First-principles data

With r2SCAN, we obtain for Sr3MgPt3 in Cmcm an average imaginary part of the interband relative permittivity (800–2500 nm) of 27.
Calculations on D022 Pd₃V with r2SCAN yield an average volume of vanadium atoms by Bader partitioning of 10.1 Å^3 and an average volume of palladium atoms by Bader partitioning of 16.0 Å^3.
With r2SCAN+rVV10, we obtain for CsLa2CuSeS3 in Cmcm an average volume of cesium atoms by Bader partitioning of 34.9 Å^3, an average volume of lanthanum atoms by Bader partitioning of 21.6 Å^3, an average volume of copper atoms by Bader partitioning of 14.7 Å^3, an average volume of selenium atoms by Bader partitioning of 32.5 Å^3 and an average volume of sulfur atoms by Bader partitioning of 31.8 Å^3.
With r2SCAN, we obtain for Pu2RuPt3Si4 in P-4m2 a cell volume per atom of 17 Å3/atom.
With r2SCAN, we obtain for ZrAl2Ge2 in Cmcm a plasma frequency ωp of 4.73 eV, a √⟨v_F²⟩ of 5.86 ×10⁵ m/s, a resistivity–mean free path product (ρλ) of 13.8 ×10⁻¹⁶ Ω m², a lowest Drude plasma frequency of 3.24 eV, a maximum Drude plasma frequency of 5.36 eV and a ρλ product along the best axis of 11.0 ×10⁻¹⁶ Ω m².
Calculations on CuNi₆W in P4/mmm with r2SCAN yield a tungsten 5d occupation number per atom of 5.0, a DOS-weighted average of E − EF over occupied W 5d states of -3.91 eV, a nickel 3d occupation number per atom of 8.8, a DOS-weighted average of E − EF over occupied Ni 3d states of -2.08 eV, a copper 3d occupation number per atom of 9.8 and a DOS-weighted average of E − EF over occupied Cu 3d states of -2.71 eV.
Calculations on MgAg4Zn2 in I4/mmm with r2SCAN yield a partial DOS of Ag 4d states at EF per eV and Ag atom of 0.038 and a partial DOS of Zn 3d states at EF per eV and Zn atom of 0.006.
With r2SCAN, we obtain for CuLa₂S₅Sb in Ima2 an occupied Sb 5s band center relative to the valence band maximum of -8.57 eV, an antimony 5p occupation number per atom of 2.4, a sulfur 3p occupation number per atom of 4.7 and an occupied S 3p band center relative to the valence band maximum of -2.67 eV.